Crystal  Space group  Functional  Result
orthorhombic C<sub>6</sub>H<sub>4</sub>ClN<sub>3</sub>  Fdd2  r²SCAN+rVV10  first-neighbor distance r(C–H) 1.08 Å; first-neighbor distance r(N–N) 1.30 Å; first-neighbor distance r(C–N) 1.36 Å; first-neighbor distance r(N–Cl) 1.70 Å
orthorhombic indium fluoride (InF<sub>3</sub>)  Pnma  r2SCAN meta-GGA  first-neighbor distance r(In–F) 2.07 Å
monoclinic Al<sub>3</sub>Ba<sub>2</sub>Cu<sub>2</sub>  C2/m  r2SCAN meta-GGA  first-neighbor distance r(Cu–Al) 2.52 Å; first-neighbor distance r(Ba–Cu) 3.28 Å
BaSrBiInO6  F-43m  r2SCAN meta-GGA  first-neighbor distance r(Bi–O) 2.08 Å; first-neighbor distance r(In–O) 2.12 Å; first-neighbor distance r(Ba–O) 2.97 Å; first-neighbor distance r(Sr–O) 2.97 Å
orthorhombic BaNp<sub>2</sub>O<sub>6</sub>Sr  Cmmm  r2SCAN meta-GGA  first-neighbor distance r(Np–O) 2.22 Å; first-neighbor distance r(Sr–O) 2.72 Å; first-neighbor distance r(Ba–O) 2.75 Å
monoclinic Co<sub>3</sub>Cu<sub>2</sub>Mn<sub>3</sub>O<sub>16</sub>  Cm  r²SCAN+U  first-neighbor distance r(Co–O) 1.80 Å; first-neighbor distance r(Mn–O) 1.86 Å; first-neighbor distance r(Cu–O) 1.87 Å
orthorhombic Ir<sub>2</sub>La<sub>3</sub>Zn  Pnma  r2SCAN meta-GGA  first-neighbor distance r(Ir–Zn) 2.58 Å; first-neighbor distance r(La–Ir) 2.82 Å
monoclinic P<sub>5</sub>Sb  P2<sub>1</sub>/m  r2SCAN meta-GGA  first-neighbor distance r(P–P) 2.19 Å; first-neighbor distance r(Sb–P) 2.64 Å
monoclinic Cr<sub>2</sub>Na<sub>3</sub>Se<sub>6</sub>U  C2/m  r2SCAN meta-GGA  first-neighbor distance r(Cr–Se) 2.63 Å; first-neighbor distance r(U–Se) 2.85 Å; first-neighbor distance r(Na–Se) 2.87 Å
orthorhombic In<sub>2</sub>NiY  Cmcm  r2SCAN meta-GGA  first-neighbor distance r(Ni–In) 2.65 Å; first-neighbor distance r(Y–Ni) 2.93 Å
cubic Ni<sub>4</sub>SnU  F-43m  r2SCAN meta-GGA  first-neighbor distance r(Ni–Ni) 2.46 Å; first-neighbor distance r(Ni–Sn) 2.91 Å; first-neighbor distance r(U–Ni) 2.91 Å
SrCaMgSbP  Cmc21  r²SCAN+rVV10  first-neighbor distance r(Mg–P) 2.59 Å; first-neighbor distance r(Mg–Sb) 2.90 Å; first-neighbor distance r(Ca–P) 2.94 Å; first-neighbor distance r(Sr–P) 3.00 Å
orthorhombic BaCrN<sub>4</sub>Pu<sub>2</sub>  Cmcm  r2SCAN meta-GGA  first-neighbor distance r(Cr–N) 1.86 Å; first-neighbor distance r(Pu–N) 2.33 Å; first-neighbor distance r(Ba–N) 2.95 Å
orthorhombic Ir<sub>5</sub>Y<sub>6</sub>Zn  Immm  r2SCAN meta-GGA  first-neighbor distance r(Y–Ir) 2.95 Å; first-neighbor distance r(Y–Zn) 2.99 Å
monoclinic AuBa<sub>2</sub>GaP  P2<sub>1</sub>/m  r²SCAN+rVV10  first-neighbor distance r(Ga–P) 2.39 Å; first-neighbor distance r(Au–Ga) 2.58 Å; first-neighbor distance r(Ba–Ga) 3.21 Å; first-neighbor distance r(Ba–P) 3.23 Å
cubic HfInPtRh  F-43m  r2SCAN meta-GGA  first-neighbor distance r(Hf–Pt) 2.82 Å; first-neighbor distance r(Hf–Rh) 2.82 Å; first-neighbor distance r(Rh–In) 2.82 Å
monoclinic Fe<sub>2</sub>LaO<sub>6</sub>Zn  Pm  r²SCAN+U  first-neighbor distance r(Fe–O) 1.82 Å; first-neighbor distance r(Zn–O) 1.95 Å; first-neighbor distance r(La–O) 2.33 Å
tetragonal Ge<sub>4</sub>Ir<sub>3</sub>La<sub>2</sub>Zr  P-4m2  r2SCAN meta-GGA  first-neighbor distance r(Ir–Ge) 2.49 Å; first-neighbor distance r(Zr–Ge) 2.71 Å; first-neighbor distance r(La–Ge) 3.26 Å
monoclinic Bi<sub>2</sub>F<sub>8</sub>Pd  C2/m  r²SCAN+rVV10  first-neighbor distance r(Pd–F) 2.22 Å; first-neighbor distance r(Bi–F) 2.25 Å
monoclinic BaO<sub>7</sub>Te<sub>3</sub>  P2<sub>1</sub>/c  r2SCAN meta-GGA  first-neighbor distance r(Te–O) 1.84 Å; first-neighbor distance r(Ba–O) 2.78 Å
monoclinic AgC<sub>2</sub>CaO<sub>6</sub>  C2/c  r2SCAN meta-GGA  first-neighbor distance r(C–O) 1.28 Å; first-neighbor distance r(Ag–O) 2.15 Å; first-neighbor distance r(Ca–O) 2.30 Å
monoclinic AlS<sub>4</sub>Ta  P2/m  r²SCAN+rVV10  first-neighbor distance r(Al–S) 2.38 Å; first-neighbor distance r(Ta–S) 2.44 Å
Y5Ni2Te  I4/mcm  r2SCAN meta-GGA  first-neighbor distance r(Y–Ni) 2.86 Å; first-neighbor distance r(Y–Te) 3.29 Å
AgAu4Zn2  I4/mmm  r2SCAN meta-GGA  first-neighbor distance r(Ag–Au) 2.80 Å; first-neighbor distance r(Au–Zn) 2.80 Å
monoclinic La<sub>3</sub>Pd<sub>3</sub>Si  C2/m  r2SCAN meta-GGA  first-neighbor distance r(Pd–Si) 2.42 Å; first-neighbor distance r(Pd–Pd) 2.90 Å; first-neighbor distance r(La–Pd) 3.07 Å; first-neighbor distance r(La–Si) 3.10 Å
triclinic C<sub>20</sub>H<sub>16</sub>N<sub>2</sub>O  P-1  r²SCAN+rVV10  first-neighbor distance r(C–H) 1.08 Å; first-neighbor distance r(C–N) 1.30 Å; first-neighbor distance r(C–O) 1.36 Å; first-neighbor distance r(C–C) 1.37 Å
cubic Co<sub>6</sub>SrY<sub>12</sub>  Im-3  r2SCAN meta-GGA  first-neighbor distance r(Co–Co) 2.18 Å; first-neighbor distance r(Y–Co) 2.69 Å; first-neighbor distance r(Sr–Y) 3.69 Å
SrAmTiO4  I4mm  r²SCAN+U  first-neighbor distance r(Ti–O) 1.95 Å; first-neighbor distance r(Sr–O) 2.40 Å; first-neighbor distance r(Am–O) 2.45 Å
orthorhombic ErRuSi  Pnma  r2SCAN meta-GGA  first-neighbor distance r(Ru–Si) 2.44 Å; first-neighbor distance r(Er–Ru) 2.90 Å
tetragonal MoVW  I4mm  r2SCAN meta-GGA  first-neighbor distance r(V–Mo) 2.67 Å; first-neighbor distance r(V–W) 2.68 Å
triclinic C<sub>8</sub>H<sub>18</sub>N<sub>10</sub>S<sub>2</sub>  P-1  r²SCAN+rVV10  first-neighbor distance r(C–H) 1.09 Å; first-neighbor distance r(N–N) 1.26 Å; first-neighbor distance r(C–N) 1.35 Å; first-neighbor distance r(C–S) 1.78 Å
tetragonal Ba<sub>2</sub>Ir<sub>3</sub>PtSn<sub>4</sub>  P-4m2  r2SCAN meta-GGA  first-neighbor distance r(Ir–Sn) 2.69 Å; first-neighbor distance r(Pt–Sn) 2.69 Å; first-neighbor distance r(Ba–Ir) 3.52 Å